First-principles data

G0W0@r2SCAN + r2SCAN relaxation energies run on hexagonal GeO2, Pt in an interstitial position (Pt_i) (remark: a lower state may be missing; spin-orbit coupling matters here, and is left out; less sure for a partly filled d or f shell; an unsure finite-size correction; a charge may not be stable; the host's gap may be too narrow; not converged with the cell's size; not checked against measurements) finished: ε(+1/+2) − Ev = 3.50 eV
DD-r2SCAN run on alpha-quartz SiO2 [No. 154], H in an interstitial position neighboring a P atom occupying a Si lattice site (H_i–P_Si), total magnetization (μB): 1 for q = +1, 0 for q = 0, metastable minimum for q = 0 (remark: it has rearranged away from the named sites; one charge is never the lowest (negative U)) finished: ε(0/+1) − Ev = 4.56 eV, donor ionization energy (0/+1) = 6.02 eV
HSE06 run on α-Al2O3 [No. 167], Sn atom occupying an Al lattice site (SnAl), μ_tot(q = 0) = 1 μB, μ_tot(q = -1) = 0 μB (remark: one charge is never the lowest (negative U)) finished: acceptor ionization energy (-1/0) = 5.70 eV, Ec − ε(-1/0) = 2.41 eV
HSE06 run on monoclinic HfO2, Li in an interstitial position neighboring a Ti atom occupying a Hf lattice site (Li_i–Ti_Hf), global-minimum configuration found for each charge state (remark: not checked against measurements) finished: acceptor ionization energy (-1/0) = 4.88 eV, dε(0/-1)/dP, referenced to the VBM = 23 meV/GPa, shift per unit pressure of the (0/-1) trap depth measured from the conduction band edge, EC − ET = -22 meV/GPa
r2SCAN with HSE06 band edges run on InAl7N8 [No. 8], Mn in an interstitial position (Mn_i), alloy with an ordered atomic arrangement (remark: a lower state may be missing; less sure for a partly filled d or f shell; the host's gap may be too narrow) finished: ε(0/+2) − Ev = 3.39 eV, Ec − ε(0/+2) = 1.14 eV
r2SCAN run on wurtzite GaN [No. 186], Ge atom occupying a Ga lattice site neighboring a F atom occupying a N lattice site (GeGa–FN), μ_tot(q = +2) = 1 μB, μ_tot(q = +1) = 0 μB (remark: one charge is never the lowest (negative U); the pair isn't bound at some charges; this method missed its lab check) finished: ε(+1/+2) − Ev = 0.88 eV, Ec − ε(+1/+2) = 1.49 eV
HSE06 run on InGaZnO4 [No. 10], vacancy on the In sublattice neighboring a Mg atom occupying a Zn lattice site (VIn–MgZn), ordered cation arrangement, at the In site with 6 O nearest neighbours, mean distance 2.19 Å, net magnetization 2 μB in charge state -1 and 1 μB in charge state -2 (remark: the same atoms are lower as another defect) finished: ε(-2/-1) − Ev = 1.27 eV, Ec − ε(-2/-1) = 1.75 eV
DD-r2SCAN run on bixbyite In2O3, Ga atom occupying an In lattice site neighboring a C atom occupying an O lattice site (GaIn–CO), global-minimum configuration found for each charge state (remark: not checked against measurements) finished: ε(+3/+4) − Ev = 2.60 eV, dε(+4/+3)/dP, referenced to the VBM = -22 meV/GPa, shift per unit pressure of the (+4/+3) trap depth measured from the conduction band edge, EC − ET = 58 meV/GPa